Simulation summary

Crystal & Space group & System & Functional & Remark & Result \\
\hline
ScNi2Ag & P4/mmm & Lu substituting for Sc, 12.5% Lu & r2SCAN & doubtful: differences from other cells or methods may come from unequal k-meshes, smearings or other settings & N(E) within ~0.4 eV of E$_{F}$ 0.396 states/eV per atom \\
Ni$_{9}$CeSi$_{2}$ & I4$_{1}$/amd & Pt incorporated on the Ni sublattice (Pt$_{\mathrm{Ni}}$) (12-fold site), on 1 of 18 sublattice sites & rMS-RPBEl & - & N(E) within ~0.4 eV of E$_{F}$ 1.188 states/eV per atom \\
IrAg$_{2}$CaF$_{8}$ & P2/m & - & HSE06 & - & N(E) within ~0.4 eV of E$_{F}$ 0.063 states/eV per atom; spin polarisation in the vicinity of the Fermi level -29.71 %; largest local spin magnetic moment μ$_{spin}$ 0.623 μB \\
ZnSc$_{3}$O & P6$_{3}$/m & N incorporated on the O sublattice (N$_{\mathrm{O}}$), on 1 of 6 sublattice sites & HSEsol & - & N(E) within ~0.4 eV of E$_{F}$ 0.605 states/eV per atom \\
Cu$_{3}$AgSr$_{2}$Sb$_{4}$ & P$\bar{4}$m2 & neutral Cu on the Sb site (Cu$_{\mathrm{Sb}}$) (site 3 of 3), 40-atom supercell & v2-sregTM & - & N(E) within ~0.4 eV of E$_{F}$ 0.301 states/eV per atom \\
AlAuNiZr & P$\bar{6}$m2 & - & r2SCAN+SOC & - & N(E) within ~0.4 eV of E$_{F}$ 0.420 states/eV per atom \\
In$_{3}$N$_{2}$P & Cmc2$_{1}$ & Pb incorporated on the In sublattice (Pb$_{\mathrm{In}}$) (site 3 of 3), on 1 of 12 sublattice sites & r2SCAN & - & N(E) within ~0.4 eV of E$_{F}$ 0.108 states/eV per atom \\
VAgK$_{2}$Cl$_{6}$ & P$\bar{3}$m1 & neutral Cl monovacancy (v$_{\mathrm{Cl}}$), 30-atom supercell & HSE06 & doubtful: the average over energy may be far from the value at the Fermi level itself, and can even change the other way & N(E) within ~0.4 eV of E$_{F}$ 0.184 states/eV per atom; spin polarisation in the vicinity of the Fermi level 100 % \\
Zr$_{8}$N$_{3}$O$_{2}$ & C2/m & Sn incorporated on the Zr sublattice (Sn$_{\mathrm{Zr}}$) (next to 2 N and 2 O), on 1 of 16 sublattice sites & r2SCAN & - & N(E) within ~0.4 eV of E$_{F}$ 0.436 states/eV per atom \\
ZrSi2 & Cmcm & - & r2SCAN+SOC & - & N(E) within ~0.4 eV of E$_{F}$ 0.255 states/eV per atom \\
InPd$_{3}$ & Pm$\bar{3}$m & Be incorporated on the Pd sublattice (Be$_{\mathrm{Pd}}$), on 1 of 24 sublattice sites & HSE06 & - & N(E) within ~0.4 eV of E$_{F}$ 0.343 states/eV per atom \\
φ-In$_{2}$Ag & - & - & r2SCAN & - & N(E) within ~0.4 eV of E$_{F}$ 0.368 states/eV per atom \\